Task: estimate the PBEsol+D3 result for In4Te2SeS (R3m, rhombohedral).
Answer: computed HOMO-LUMO energy gap ΔEHL 0.163 eV

Q: What does r²SCAN give for a neutral Ge vacancy (next to 2 Si and 2 Sn) in SnGe2Si7 (Imm2) (50-atom cell)?
A: The computed HOMO-LUMO energy gap ΔEHL is 0.000 eV.

Q: What does HSE give for a neutral missing phosphorus atom (site 3 of 4) in In5NP4 (Cm, monoclinic) (30-atom simulation cell)?
A: The computed HOMO-LUMO energy gap ΔEHL is 0.000 eV.

Q: What does GGA-PBEsol give for a neutral missing tellurium atom (site 1 of 2) in a sheet of Ta2Te2Se (30-atom simulation cell)?
A: The computed HOMO-LUMO energy gap ΔEHL is 0.000 eV.

Task: estimate the MGGAC result for an arsenic-for-oxygen substitution in a sheet of GeO (25% As substitution).
Answer: computed HOMO-LUMO energy gap ΔEHL 0.000 eV

Q: What does r²SCAN give for a zirconium-for-copper substitution (site 2 of 2) in kesterite Cu2ZnSnSe4 (site fraction 1/10)?
A: The computed HOMO-LUMO energy gap ΔEHL is 0.000 eV.

Task: estimate the HSE06+D3(BJ) result for a neutral I vacancy in ZrCl2I2 (P2/c) (30-atom cell).
Answer: computed HOMO-LUMO energy gap ΔEHL 1.535 eV, net μ_spin per cell 1 Bohr magnetons and largest atomic spin magnetic moment 0.347 Bohr magnetons

Q: What does HSE give for C substituting for N (site 2 of 6) in Ga2AlN3 (P3m1) (16.7% C)?
A: The computed HOMO-LUMO energy gap ΔEHL is 0.000 eV.

Task: estimate the PBEsol+D3(BJ) result for a neutral missing sodium atom (6-fold site) in CsNa2Bi (P-3m1, trigonal) (32-atom simulation cell).
Answer: computed HOMO-LUMO energy gap ΔEHL 0.000 eV

Task: estimate the HLE17 result for a selenium-for-antimony substitution (site 1 of 8) in In3Ga4AlSb8 (Pm, monoclinic) (site fraction 1/16).
Answer: computed HOMO-LUMO energy gap ΔEHL 0.000 eV

Q: What does r2SCAN+D3(BJ) give for In6GaN7 (I-4m2, tetragonal)?
A: The computed HOMO-LUMO energy gap ΔEHL is 0.061 eV.

Task: estimate the GGA-PBEsol result for Ag2Cr3TaS8 (P2/m, monoclinic) (remark: not the ground state).
Answer: computed HOMO-LUMO energy gap ΔEHL 0.000 eV